{"formula": "cubic ordered Mg0.25Hg0.75Te", "sg": "P-43m", "case": "Li_Mg", "xc": "HSE", "(+/0) level relative to the valence band maximum [eV]": 0.00, "(+/0) level's depth below the conduction band minimum [eV]": 0.76, "(0/-) level relative to the valence band maximum [eV]": 0.03, "(0/-) level's depth below the conduction band minimum [eV]": 0.74}
{"formula": "Ni2Ge(BO3)2", "sg": "R-3", "case": "(01-15) surface, ending in O over NiBO2", "xc": "r2SCAN+U+rVV10", "perpendicular relaxation of the outermost oxygen atoms away from the slab's central plane [Å]": -0.78}
{"formula": "cubic NaYRuH6", "sg": "F-43m", "case": "Vac_H, in the growth that favours it most", "xc": "r2SCAN with HSE06 band edges", "defect formation energy with EF halfway between the VBM and CBM [eV]": 0.83}
{"formula": "CoSb2-type RhP2(010) surface", "case": "top layer P, then Rh, from the bulk band edges", "xc": "HSE", "valence band maximum below the vacuum level [eV]": 5.80}
{"formula": "orthorhombic CaFe5O7(130) surface", "sg": "Cmcm", "case": "top layer CaO (out of CaO3), then 2 O, 2 Fe, 2 O (out of CaO3), 2 Fe, 2 O, 2 Fe, 2 O, 2 Fe, CaO3, 2 Fe, 2 O, 2 O, 2 Fe, CaO3 and 2 Fe", "xc": "r2SCAN+U", "atom-projected moment m of the Fe atoms closest to the surface [μB]": 3.28}
{"formula": "tetragonal Sc2AuGa2(100) surface", "sg": "P4/mbm", "case": "top layer half a layer of Au, then Ga", "xc": "r²SCAN", "E_surf [J/m^2]": 1.60}
{"formula": "IrV3O9", "sg": "C2/c", "case": "C on O's site, site 8f at 0.1 0.39 0.91", "xc": "r2SCAN with HSE06 band edges", "remark": "further charges may be stable", "(2+/+) level relative to the valence band maximum [eV]": 0.10, "(2+/+) level's depth below the conduction band minimum [eV]": 1.56, "(+/0) level relative to the valence band maximum [eV]": 0.82, "(+/0) level's depth below the conduction band minimum [eV]": 0.84}
{"formula": "L12 Mn3Ge", "sg": "Pm-3m", "case": "dilute B_Ge", "xc": "r²SCAN", "E_sol at the solubility limit [eV]": 2.24, "change in volume on solute incorporation [Å³ per solute atom]": -10.5, "solute magnetic moment [μB]": 0.1}
{"formula": "trigonal CaMn2As2(10-11) surface", "sg": "P-3m1", "case": "top layer Mn, then As", "xc": "r²SCAN", "E_surf [J/m^2]": 0.62}
{"formula": "monoclinic K3VO3S", "sg": "P21/m", "case": "Va_O, site 4f at 0.05 0.52 0.24, in the growth that favours it most", "xc": "r2SCAN with HSE06 band edges", "defect formation energy with EF halfway between the VBM and CBM [eV]": 1.00}
{"formula": "orthorhombic SrVO2(SeO3)F", "sg": "Pbca", "case": "F_i", "xc": "r2SCAN with HSE06 band edges", "(+/0) level relative to the valence band maximum [eV]": 2.35, "(+/0) level's depth below the conduction band minimum [eV]": 2.13, "(0/-) level relative to the valence band maximum [eV]": 2.66, "(0/-) level's depth below the conduction band minimum [eV]": 1.82}
{"formula": "cubic TaW3", "sg": "Fm-3m", "case": "Cu as a dilute alloying solute", "xc": "r²SCAN", "remark": "it replaces W; with a chemical potential of -0.03 eV for the replaced atom", "ΔH_sol (elemental solute reference) [eV]": 1.69}
{"formula": "Cu2MnAl Heusler alloy(111) surface", "case": "top layer half a layer of Cu, then Al", "xc": "r²SCAN", "E_vac − EF [eV]": 4.13}
{"formula": "cubic ordered Mg0.125Cd0.875Te", "sg": "F-43m", "case": "Fe_Mg", "xc": "r2SCAN+rVV10 with HSE06 band edges", "E_ZPL (electron capture, initial charge +1) [eV]": 1.28, "Franck–Condon relaxation energy on electron trapping by the +1 charge state [eV]": 0.14, "mean phonon energy of the q → q − 1 electron-capture transition with q = +1 [meV]": 17, "lower bound on the Huang–Rhys factor S for electron capture in charge state +1": 8.3, "classical barrier for nonradiative electron capture in the +1 charge state [eV]": 2.29, "vertical emission energy for radiative electron capture by the +1 state [eV]": 1.14}
{"formula": "orthorhombic La2CuGaSe5", "sg": "Cmc21", "case": "F_Se, site 4a at 0 0.31 0.34", "xc": "r2SCAN+rVV10 with HSE06 band edges", "(+/-) level relative to the valence band maximum [eV]": 1.23, "(+/-) level's depth below the conduction band minimum [eV]": 0.18}
{"formula": "kappa-AlF3(110) surface", "case": "top layer 2 F (out of 3 F), then F (out of 3 F) and Al2F2, from the bulk band edges", "xc": "r²SCAN", "valence band maximum below the vacuum level [eV]": 13.21}